DFT-HSE06 gives Ba2CaB2Se5S [P1] a theoretical band gap of 2.65 eV.

DFT-PBEsol predicts that NbRb$_{3}$SeTe$_{3}$ [No. 160] ((0001) biaxial strain, ε = -1.2%) (remark: doubtful) has a static permittivity of 9.2.